Simulation summary

* As2Sb2SeS3Te2, sheet: DFT (PBE) (remark: doubtful) electron affinity χ 4.9 eV
* GeSb2SeTe3, isolated sheet, uniaxial strain of -1% parallel to the shortest primitive vector: DFT-LDA (remark: doubtful) electron affinity χ 4.9 eV
* CoCl2, isolated sheet: PBE+U electron affinity χ 4.8 eV
* SrBiO2F, isolated sheet: DFT-LDA electron affinity χ 3.6 eV